{"formula": "In2Al5Sb7", "sg": "No. 160", "xc": "DFT-r2SCAN", "frequency of the lowest Γ-point optical mode (negative values denote imaginary frequencies) [cm⁻¹]": 26.13}